DFT results

| crystal | symmetry | case | theory | result |
|---|---|---|---|---|
| monoclinic CuGaW<sub>2</sub>O<sub>8</sub> | No. 3 | -3% strain along the [100] axis, no transverse cell relaxation | PET-OMat-S (machine-learned potential) | energy difference ΔE with respect to the unstrained lattice 6.959 meV/atom; σ (uniaxial, tension positive) -6.725 GPa |
| orthorhombic Ba<sub>2</sub>OI<sub>2</sub> | No. 65 | +2% uniaxial strain parallel to [010] | DFT (PBE) | energy difference ΔE with respect to the unstrained lattice 0.844 meV/atom; σ (uniaxial, tension positive) 0.400 GPa |
| Bi<sub>2</sub>Se<sub>3</sub> | - | two-dimensional (2D) nanosheet, in-plane ε<sub>xx</sub> = ε<sub>yy</sub> = +3% | PET-MAD-S 1.6 (machine-learned potential) | energy difference ΔE with respect to the unstrained lattice 11.75 meV/atom; avg. in-plane σ<sub>2D</sub> (tension > 0) 1.962 N/m |
| cubic ordered Ge<sub>0.125</sub>Si<sub>0.875</sub> | No. 215 | under biaxial strain of -2.25% in the (001) plane | DFT (LDA) | energy difference ΔE with respect to the unstrained lattice 10.96 meV/atom; mean in-plane stress σ<sub>∥</sub> (positive = tensile) -4.029 GPa |
| tetragonal YSc<sub>2</sub>InN<sub>4</sub> | No. 119 | -3% strain along the [110] axis, no transverse cell relaxation | DFT (LDA) | energy difference ΔE with respect to the unstrained lattice 13.57 meV/atom; σ (uniaxial, tension positive) -12.37 GPa |
| SiSn | C2/c | +1% biaxial strain in the (001) plane, other dimensions held | DFT (PBE) | energy difference ΔE with respect to the unstrained lattice 2.189 meV/atom; mean in-plane stress σ<sub>∥</sub> (positive = tensile) 1.258 GPa |
| InAlO3 | Cm | +1% biaxial strain in the (010) plane | MACE-MPA-0 (machine-learned potential) | energy difference ΔE with respect to the unstrained lattice 1.946 meV/atom; mean in-plane stress σ<sub>∥</sub> (positive = tensile) 2.613 GPa |
| SnCd3Se2Te2 | C2/m | -1% biaxial strain in the (001) plane | PET-OMAD-S (machine-learned potential) | energy difference ΔE with respect to the unstrained lattice 1.547 meV/atom; mean in-plane stress σ<sub>∥</sub> (positive = tensile) -0.974 GPa |